formula; system; theory; remark; shortest bond from adsorbate Cl to surface Y [Å]; shortest bond from adsorbate Hf to surface O [Å]; largest change in Hf-Cl bond length on adsorption [Å]
HfCl₄ on the unpassivated (111) face of bixbyite-phase Y₂O₃; molecular adsorption, coverage 0.52 nm⁻²; r2SCAN+rVV10; at best metastable, as a reacted form is lower in r2SCAN+rVV10; 2.88; 1.88; 0.219